| formula | symmetry | theory | remark | mixing energy relative to CdZn3Se2Te2 and CdMg3Se2Te2 in the Cmm2 structure [meV/atom] |
|---|---|---|---|---|
| CdMgSe2Te2Zn2 | Cmm2 | GGA-PBEsol | doubtful: it includes the strain energy of another functional's geometry | 6.225 |